Simulation summary

## hexagonal BaTiO3 (P6_3/mmc), (10-12) surface plane
r2SCAN+rVV10 results
surface energy: 1.3 J/m^2

## monoclinic PdSO4 (C2/c)
r2SCAN results
volume per atom: 14 Å³ per atom

## rhombohedral Y6TeO12 (R-3)
HSE06 results
computed Eg: 4.8 eV

## ThSF2 (Pmmn)
r2SCAN results
ΔHf: -3.7 eV/atom